MgO [Fm-3m], interstitial O, charge -1, spin 1/2, about D3d symmetry, nucleus: Mg with 6 O at 2.11 to 2.17 Å, 2.63 Å from the atom with the most spin, mean of 2 alike by HSE06 (remark: this charge is never the stable one; the isotropic part lacks core polarization) -> isotropic ²⁵Mg hyperfine coupling a 0.83 MHz, axial ²⁵Mg hyperfine coupling b (A∥ = a + 2b) -0.22 MHz